Computed values

compound, space group, system, theory, E_form [eV]
CoNiCu2, "R3m, No. 160", "neutral point defect Cu(Ni), 36-atom simulation cell, with respect to the elemental phases", MACE-MPA-0 (machine-learned potential), 0.18
Ba6S5Te, "C2/m, No. 12", "neutral point defect V(Ba) (site 2 of 2), 36-atom simulation cell, with respect to the elemental phases", DFT-PBEsol, 6.69